Computed values

optB88-vdW//r2SCAN+rVV10 gives the reaction Ru(PhEt)(Et-chd) → Ru(PhEt)* + Et-chd* (Ru(PhEt)(Et-chd) = (1-ethyl-1,4-cyclohexadiene)(ethylbenzene)ruthenium) at a full inhibitor layer of acetylacetone (enol) (bound by Hacac → C5H7O2* + ½ H2; 2.7 per nm²), less one molecule per cell, on clean copper (111) surface (supercell area of 1.48 nm²) (remark: not checked against measurements; a spectator ligand has slipped on or left its metal; the inhibitors move aside, over an unknown barrier) an energy of the adsorbed products relative to the separated reactants of -0.11 eV.
transition-state theory on r2SCAN+rVV10 predicts that the reaction MoO2Cl2 → MoOCl2* + O* on clean rhodium (111) surface (lateral cell area 0.99 nm², under 10 Pa of gas) (remark: this method missed its lab check on sticking probabilities; r2SCAN+rVV10's magnetism here may be an artefact; the product can fall back, so it assumes a further step that takes 1 s; with estimated vibrations) has a log10 of the net rate per site in s⁻¹ at 150 °C, for this reaction in the absence of competing ones of -3.9, a log10 of the net rate per site in s⁻¹ at 250 °C, for this reaction in the absence of competing ones of -3.2, a log10 of the net rate per site in s⁻¹ at 350 °C, for this reaction in the absence of competing ones of -2.7 and a log10 of the net rate per site in s⁻¹ at 450 °C, for this reaction in the absence of competing ones of -2.3.
transition-state theory on optB88-vdW//r2SCAN+rVV10 predicts that MoOCl4 adsorbed on a full inhibitor layer of aniline (bound by aniline → C6H6N* + ½ H2; 2.7 per nm²), less one molecule per cell, on clean tungsten (110) surface (supercell area of 1.48 nm²) (remark: not checked against measurements; with estimated vibrations) has an activation energy of non-dissociative desorption at 400 °C (Arrhenius) of 5.37 eV, a lg(k_des/s⁻¹), molecular desorption, T = 250 °C of -33.9, a lg(k_des/s⁻¹), molecular desorption, T = 400 °C of -22.3 and a lg(k_des/s⁻¹), molecular desorption, T = 550 °C of -15.0.
optB88-vdW//r2SCAN+rVV10 predicts that tricarbonyl(trimethylenemethane)ruthenium adsorbed on a full inhibitor layer of phenol (bound by phenol → C6H5O* + ½ H2; 2.5 per nm²) on bare Ru(0001) (1.57 nm² cell) (remark: not checked against measurements) has a molecular E_ads, negative for exothermic adsorption of -0.70 eV.